Compound & Symmetry & System & Functional & Result \\
\hline
CuInSe₂ (copper indium selenide) & P4̄m2 & +2% biaxial strain parallel to (001), zero out-of-plane strain & PET-OMat-S (machine-learned potential) & min. optical phonon freq. at Γ (imag. as negative) 53.45 cm^-1 \\
InN₃ScY & P3m1 & (101̄0) plane strained biaxially by -0.8% & PBEsol & min. optical phonon freq. at Γ (imag. as negative) 106.2 cm^-1; direction-averaged optical dielectric constant 9.361; long-wavelength refractive index n_∞ averaged over polarisation directions 3.060 \\
SSe₅Zn₆ & Cm & - & Stillinger-Weber (force field) & min. optical phonon freq. at Γ (imag. as negative) 76.07 cm^-1 \\
BaCuFTe & P4/nmm & - & PET-MAD-S 1.6 (machine-learned potential) & min. optical phonon freq. at Γ (imag. as negative) 28.11 cm^-1 \\
RbCdF₃ (rubidium trifluorocadmate) & Pm3̄m & lattice fixed to that of CsCdF₃ & PBE & min. optical phonon freq. at Γ (imag. as negative) 44.81 cm^-1; direction-averaged optical dielectric constant 2.388; long-wavelength refractive index n_∞ averaged over polarisation directions 1.545; refractive index difference n_e − n_o 0.000 \\
ordered Mg₀.₅Zn₀.₅O & P4̄m2 & +5.4% shear deformation between [110] and [001] & rigid-ion Morse (force field) & min. optical phonon freq. at Γ (imag. as negative) 125.8 cm^-1 \\
Li3N & P6/mmm & - & PBEsol & min. optical phonon freq. at Γ (imag. as negative) -96.68 cm^-1 \\
AsIn₃PSb & P3m1 & - & PET-OMAD-S (machine-learned potential) & min. optical phonon freq. at Γ (imag. as negative) 33.40 cm^-1 \\